DFT results

## PbCdS2 (P3m1), at 2 GPa
DFT-LDA results
mean electron mass: 0.38 m_e